Simulation summary

Compound  System  Functional  Remark  Result
H-covered Si(001)-2×1 with rebonded SB steps  reaction H* + H* → H2(g) (recombinative desorption) at the two atoms of the upper terrace's last dimer (Si-H and Ge-H), 4.73 nm² cell  transition-state theory on rev-vdW-DF2//r2SCAN+rVV10  r2SCAN+rVV10 missed its lab check on barriers  log k (base 10, s⁻¹), 400 °C -0.9; log k (base 10, s⁻¹), 600 °C 2.5; log k (base 10, s⁻¹), 800 °C 4.5; log k (base 10, s⁻¹), 1000 °C 6.0
(0001) surface of β-Si3N4 with 6.0 NH2 nm⁻² and 6.0 NH nm⁻²  etch step (*N)2(*NH)Si(NH2) + HF(g) + H2O(g) → (*N)(*NH)SiF(NH2) + *NH + H2O(g) (HF breaking the Si-N back bond (to *N), with H2O as the proton's relay), cell area 1.50 nm²  transition-state theory on r2SCAN+rVV10  this method missed its lab check on barriers  base-10 logarithm of the forward rate constant in s⁻¹ at 25 °C, with the adsorbed state as the initial state -27.8; base-10 logarithm of the forward rate constant in s⁻¹ at 250 °C, with the adsorbed state as the initial state -10.4; base-10 logarithm of the forward rate constant in s⁻¹ at 600 °C, with the adsorbed state as the initial state -1.1
bare Si(001)-2×1  reaction SiH3Cl(g) → SiH2Cl* + H* (dissociative adsorption) at facing atoms of two dimer rows (bare Si and bare Si), simulation cell of area 2.36 nm²  transition-state theory on r2SCAN+rVV10  this method missed its lab check on barriers  log_10 k(400 °C) for barrier crossing by the adsorbed reactant (k in s⁻¹) 10.7; log_10 k(600 °C) for barrier crossing by the adsorbed reactant (k in s⁻¹) 10.9
hydroxylated (101) surface of α-cristobalite SiO2 with 4.9 single silanol groups nm⁻²  etch step (*O)3Si(OH) + HF(g) + H2O(g) → (*O)2SiF(OH) + *OH + H2O(g) (HF breaking the Si-O back bond, with H2O as the proton's relay), cell area 1.63 nm²  transition-state theory on RPBE//r2SCAN+rVV10  r2SCAN+rVV10 missed its lab check on barriers  base-10 logarithm of the forward rate constant in s⁻¹ at 25 °C, with the adsorbed state as the initial state -10.7; base-10 logarithm of the forward rate constant in s⁻¹ at 250 °C, with the adsorbed state as the initial state -0.8; base-10 logarithm of the forward rate constant in s⁻¹ at 600 °C, with the adsorbed state as the initial state 4.4